Simulation summary

| Formula | Space group | Case | Method | Remark | Axial ⁹¹Zr hyperfine coupling b (A∥ = a + 2b) [MHz] |
|---|---|---|---|---|---|
| monoclinic ZrO2 | P21/c | Ru on Zr's site, charge +1, spin 3/2, about C1 symmetry, nucleus: Zr with 7 O at 2.05 to 2.33 Å, 3.37 Å from the atom with the most spin | r2SCAN on HSE06 geometries | hardly checked against measurements for such a metal; the isotropic part lacks core polarization; in a test radical the isotropic part was over 25% off the all-electron value | -0.65 |